| Compound | Space group | Case | Method | Remark | Result |
|---|---|---|---|---|---|
| ScIrAl2 | - | (001) slab, ≈14-Å-thick layer with the outermost Al substituted by Tl, indices in the ordered crystal's lattice basis | HSE06 | - | density of states within about 0.2 eV of the Fermi level 0.486 states/eV per atom |
| Ba2YO3F | P4/nmm, no. 129 | (1 0 0) surface plane, 4.3 Å thick film | r²SCAN | - | ionization potential 3.99 eV |
| monoclinic lanthanum orthotantalate | P2_1/c, no. 14 | (0 0 1) surface plane, 11.5 Å thick film | r2SCAN+rVV10 | doubtful: it includes the strain energy of another functional's geometry | surface energy 1.20 J/m2 |
| MnFe3 | P4/mmm | - | PBEsol | - | lattice constant a 2.766 Å; lattice constant c 5.622 Å; density 8.586 g/cm³; mean distance to the nearest neighbour 2.406 Å; shortest distance between two atoms 2.403 Å |
| Nb4PdPt3Ge4 | Pm, no. 6 | - | PBEsol | - | volume 15.7 Å³/atom |
| ScCuGa2 | Cmcm | Ag substituting for Cu, 1 in 8 | PBEsol | - | substitution energy 0.40 eV |
| Al5As3PSb | Cm, no. 8 | - | PBEsol+D3 | - | hole mass (harmonic mean over directions) 0.338 m_e |
| In3GaPAs3 | P1, no. 1 | antimony substitutional on arsenic (next to 4 In), site fraction 1/12 | HSE06 | - | substitution energy 0.62 eV |
| RbF2 | I4/mmm, no. 139 | strontium substitutional on rubidium, site fraction 1/8 | PBEsol | - | substitution energy -5.83 eV |
| Mn3Fe4Co2Ni | Pmmm, no. 47 | (1 1 0) surface plane, 6.0 Å thick film | PET-OMat-S (machine-learned potential) | - | surface energy 2.18 J/m2 |
| HgFeC4N4S4 | I-4, no. 82 | boron substitutional on carbon, dopant: B, 12.5% | HSE06 | - | calculated gap between filled and empty levels 1.702 eV; net spin moment of the cell 9 μB; largest spin moment on one atom 4.021 μB |
| Zr2Ag3 | I4/mmm | - | HSE06 | - | density of states within about 0.4 eV of the Fermi level 0.394 states/eV per atom |
| dipotassium sulfite | P-3m1, no. 164 | nitrogen substitutional on oxygen, site fraction 1/18 | PBEsol | - | substitution energy 4.40 eV |
| Fe8Al | I4/mmm, no. 139 | neutral interstitial oxygen atom, 27 atoms/cell | LDA | - | density of states within about 0.4 eV of the Fermi level 0.972 states/eV per atom; spin polarisation near the Fermi level 3.71 %; net spin moment of the cell 52.17 μB; largest spin moment on one atom 2.374 μB |
| SrCa2Cu2 | P4/mbm, no. 127 | hafnium substitutional on strontium, site fraction 1/6 | HSE06 | doubtful: it includes the strain energy of another functional's geometry | substitution energy 1.10 eV |
| Cr3Si-type V3Pt | - | - | MACE-MPA-0 (machine-learned potential) | - | bulk modulus 198 GPa |